| Compound | Space group | Theory | Result |
|---|---|---|---|
| monoclinic Cu2Al6O5(BO3)4 | Cm | r2SCAN+U | Cu 3d electron count per atom (filled states) 9.2; centroid of the occupied Cu 3d PDOS (E_VBM = 0) -3.04 eV; Al 3p electron count per atom (filled states) 0.7; centroid of the occupied Al 3p PDOS (E_VBM = 0) -4.72 eV; B 2p electron count per atom (filled states) 1.1; centroid of the occupied B 2p PDOS (E_VBM = 0) -4.94 eV |
| monoclinic RbK3In2I6 | C2/m | r2SCAN+rVV10 | In 5p electron count per atom (filled states) 0.9; I 5p electron count per atom (filled states) 5.6; centroid of the occupied I 5p PDOS (E_VBM = 0) -1.68 eV |
| ScCoNi2Ga4 | R-3m | r2SCAN | Sc 3d electron count per atom (filled states) 1.9; occupied Sc 3d band center relative to the Fermi level -1.82 eV; Co 3d electron count per atom (filled states) 7.9; occupied Co 3d band center relative to the Fermi level -2.20 eV; Ni 3d electron count per atom (filled states) 8.9; occupied Ni 3d band center relative to the Fermi level -2.17 eV |
| Mn21Si2C6 | R3 | r2SCAN | Mn 3d electron count per atom (filled states) 5.7; occupied Mn 3d band center relative to the Fermi level -2.67 eV; Si 3p electron count per atom (filled states) 3.2; occupied Si 3p band center relative to the Fermi level -4.25 eV; C 2p electron count per atom (filled states) 3.5; occupied C 2p band center relative to the Fermi level -5.27 eV |
| YMg5Au6 | P2/m | r2SCAN | Y 4d electron count per atom (filled states) 2.5; occupied Y 4d band center relative to the Fermi level -2.95 eV; Au 5d electron count per atom (filled states) 9.8; occupied Au 5d band center relative to the Fermi level -5.04 eV |
| GdVOSe2 | C2/m | r2SCAN | O 2p electron count per atom (filled states) 4.9; occupied O 2p band center relative to the Fermi level -4.89 eV; Se 4p electron count per atom (filled states) 4.6; occupied Se 4p band center relative to the Fermi level -3.34 eV |
| tetragonal Sr2Rh5InB2 | P4/mbm | r2SCAN | Rh 4d electron count per atom (filled states) 8.4; occupied Rh 4d band center relative to the Fermi level -2.42 eV; In 5s electron count per atom (filled states) 1.1; occupied In 5s band center relative to the Fermi level -6.06 eV; In 5p electron count per atom (filled states) 2.3; occupied In 5p band center relative to the Fermi level -2.69 eV |
| SrIrCuGa | R3m | r2SCAN | Ga 4p electron count per atom (filled states) 2.6; occupied Ga 4p band center relative to the Fermi level -3.22 eV |
| orthorhombic CoNi6Pt5 | Immm | r2SCAN | Co 3d electron count per atom (filled states) 7.6; occupied Co 3d band center relative to the Fermi level -2.78 eV; Ni 3d electron count per atom (filled states) 8.7; occupied Ni 3d band center relative to the Fermi level -2.12 eV; Pt 5d electron count per atom (filled states) 9.0; occupied Pt 5d band center relative to the Fermi level -3.79 eV |
| orthorhombic NaCdAsO4 | Pnma | r2SCAN | Cd 4d electron count per atom (filled states) 9.9; centroid of the occupied Cd 4d PDOS (E_VBM = 0) -5.87 eV; As 4s electron count per atom (filled states) 0.5; centroid of the occupied As 4s PDOS (E_VBM = 0) -8.16 eV; As 4p electron count per atom (filled states) 1.2; centroid of the occupied As 4p PDOS (E_VBM = 0) -4.29 eV |
| C11H14CuN4O7 | P-1 | r2SCAN+rVV10 | N 2p electron count per atom (filled states) 3.7; centroid of the occupied N 2p PDOS (E_VBM = 0) -5.03 eV; H 1s electron count per atom (filled states) 0.5; centroid of the occupied H 1s PDOS (E_VBM = 0) -6.52 eV |
| C5H6O2S3Se | P21/c | r2SCAN+rVV10 | C 2p electron count per atom (filled states) 2.8; centroid of the occupied C 2p PDOS (E_VBM = 0) -5.82 eV; H 1s electron count per atom (filled states) 0.6; centroid of the occupied H 1s PDOS (E_VBM = 0) -6.40 eV; O 2p electron count per atom (filled states) 4.8; centroid of the occupied O 2p PDOS (E_VBM = 0) -4.04 eV |
| rhombohedral Zr2Ta3Mo | R-3m | r2SCAN | Zr 4d electron count per atom (filled states) 2.9; occupied Zr 4d band center relative to the Fermi level -1.20 eV; Ta 5d electron count per atom (filled states) 4.0; occupied Ta 5d band center relative to the Fermi level -1.60 eV; Mo 4d electron count per atom (filled states) 5.5; occupied Mo 4d band center relative to the Fermi level -1.76 eV |
| Zr11Co4Ga9 | Cmmm | r2SCAN | Ga 4p electron count per atom (filled states) 2.3; occupied Ga 4p band center relative to the Fermi level -2.88 eV |
| monoclinic CaIn2Bi3 | C2/c | r2SCAN+rVV10 | In 5s electron count per atom (filled states) 1.4; occupied In 5s band center relative to the Fermi level -4.87 eV; In 5p electron count per atom (filled states) 1.8; Bi 6s electron count per atom (filled states) 1.8; occupied Bi 6s band center relative to the Fermi level -10.83 eV; Bi 6p electron count per atom (filled states) 3.4 |
| perovskite ZnGeO3 | Pnma | r2SCAN | Zn 3d electron count per atom (filled states) 9.9; centroid of the occupied Zn 3d PDOS (E_VBM = 0) -4.24 eV; Ge 4s electron count per atom (filled states) 0.6; centroid of the occupied Ge 4s PDOS (E_VBM = 0) -8.01 eV; Ge 4p electron count per atom (filled states) 1.0; centroid of the occupied Ge 4p PDOS (E_VBM = 0) -5.12 eV |
| C11H21AuCl4N2 | Cmc21 | r2SCAN+rVV10 | C 2p electron count per atom (filled states) 3.0; centroid of the occupied C 2p PDOS (E_VBM = 0) -4.47 eV; Cl 3p electron count per atom (filled states) 5.4; centroid of the occupied Cl 3p PDOS (E_VBM = 0) -1.88 eV |
| cubic HfMn | Fd-3m | r2SCAN | Hf 5d electron count per atom (filled states) 3.1; occupied Hf 5d band center relative to the Fermi level -1.75 eV; Mn 3d electron count per atom (filled states) 5.7; occupied Mn 3d band center relative to the Fermi level -2.68 eV |
| tetragonal Sr2Ni4ZnGe3 | P-4m2 | r2SCAN | Ni 3d electron count per atom (filled states) 9.0; occupied Ni 3d band center relative to the Fermi level -1.82 eV; Zn 3d electron count per atom (filled states) 10; occupied Zn 3d band center relative to the Fermi level -7.40 eV; Ge 4s electron count per atom (filled states) 1.6; occupied Ge 4s band center relative to the Fermi level -8.85 eV |
| hexagonal PaCuGe | P-6m2 | r2SCAN | Ge 4s electron count per atom (filled states) 1.2; occupied Ge 4s band center relative to the Fermi level -9.12 eV; Ge 4p electron count per atom (filled states) 2.9; occupied Ge 4p band center relative to the Fermi level -2.99 eV |
| monoclinic RhIrGe2 | P2_1/m | r2SCAN | Rh 4d electron count per atom (filled states) 8.4; occupied Rh 4d band center relative to the Fermi level -2.66 eV; Ir 5d electron count per atom (filled states) 8.1; occupied Ir 5d band center relative to the Fermi level -2.96 eV; Ge 4s electron count per atom (filled states) 1.4; occupied Ge 4s band center relative to the Fermi level -9.16 eV |
| trigonal ZrTiSnC | P-3m1 | r2SCAN | Zr 4d electron count per atom (filled states) 3.0; occupied Zr 4d band center relative to the Fermi level -2.77 eV; Ti 3d electron count per atom (filled states) 2.8; occupied Ti 3d band center relative to the Fermi level -2.44 eV; Sn 5s electron count per atom (filled states) 1.5; occupied Sn 5s band center relative to the Fermi level -7.64 eV |
| monoclinic Sr4Bi6Se13 | P2_1/m | r2SCAN+rVV10 | Bi 6s electron count per atom (filled states) 2.0; centroid of the occupied Bi 6s PDOS (E_VBM = 0) -10.43 eV; Bi 6p electron count per atom (filled states) 2.3; Se 4p electron count per atom (filled states) 4.8; centroid of the occupied Se 4p PDOS (E_VBM = 0) -2.23 eV |
| rhombohedral Cs3NaU3Se8 | R-3m | r2SCAN+rVV10 | Cs 5p electron count per atom (filled states) 6.0; centroid of the occupied Cs 5p PDOS (E_VBM = 0) -9.22 eV; U 6d electron count per atom (filled states) 2.3; U 5f electron count per atom (filled states) 2.9; centroid of the occupied U 5f PDOS (E_VBM = 0) -0.85 eV; Se 4p electron count per atom (filled states) 4.6 |